DFT results

DFT-PBEsol run on monoclinic Ba₃Pd₇In₂ (No. 12) finished: lattice parameter a = 10.02 Å, b-axis lattice constant = 5.774 Å, c = 9.360 Å
rVV10 run on monoclinic MoBr₄ (molybdenum(IV) bromide) (No. 12), neutral Br vacancy (site 2 of 3), 30-atom host supercell, Mo-rich regime (remark: doubtful) finished: defect formation energy = 1.19 eV
rev-vdW-DF2 run on monoclinic Tl₅InS₄ (No. 12) finished: volume = 28.0 Å³ per atom
HSE12s run on monoclinic PdAu₂Sn₆ (100) (No. 12), 5.0 Å thick layer (remark: doubtful: it includes the strain energy of another functional's geometry) finished: surface energy γ = 0.62 J/m²